Computed values

KFeF4 (No. 25) by PBE -> largest atomic moment 3.74 μB, magnetisation 0.20 T, size of the spin polarisation at Fermi level 48 %, lead of parallel spins over the best other order -123 meV per magnetic atom
NiSi3P4 (I-42m) by PBE -> density 3.13 g/cm³, energy above competing phases -6 meV/atom, cohesive energy 4.31 eV/atom
LiBaGaF6 (No. 216) by PBE -> net magnetic moment 0.0 μB/atom
YHfHgGa2 (No. 26), no spin by r2SCAN -> shear modulus 47.7 GPa, Young's modulus 122 GPa
LiTlO2 (No. 115) by r2SCAN -> formation energy -1.3 eV/atom
BaLaZn2Sn2 (P-3m1) by r2SCAN -> volume 29 Å³/atom
Rb2AgNiF5 (No. 123) by r2SCAN+U -> largest atomic moment 1.73 μB, magnetisation 0.00 T, lead of parallel spins over the best other order -30 meV per magnetic atom
RbFeO2 (No. 122) by r2SCAN -> calculated least direct gap 2.73 eV
LaTaO4 (No. 51) by HSE06 -> formation energy -3.2 eV/atom
LuScPtZn (No. 129) by r2SCAN, at 300 K with vibrations -> volume at 300 K with vibrations by r2SCAN 19.26 Å³ per atom
MoSbO4 (No. 109) by r2SCAN+U -> formation energy -1.8 eV/atom
CaYV2O6 (No. 1) by r2SCAN+U -> net magnetic moment 0.0 μB/atom
KLuS2 (No. 166) by r2SCAN+rVV10 -> calculated least direct gap 3.49 eV
Zr2Hg (No. 139) by r2SCAN -> net magnetic moment 0.0 μB/atom
La2MnAlO6 (No. 87) by PBE -> largest atomic moment 3.10 μB, magnetisation 0.00 T, lead of parallel spins over the best other order -1 meV per magnetic atom
Na2MnO4 (Fd-3m) by constrained RPA (on PBEsol's bands without spin) -> repulsion U in the frontier d bands by constrained RPA 4.2 eV, Hund's coupling J in the frontier d bands by constrained RPA 0.32 eV, ratio U/W of the frontier d bands by constrained RPA 5.38, ratio of the cost of moving an electron between two ions to its orbitals' spread by hopping 3.70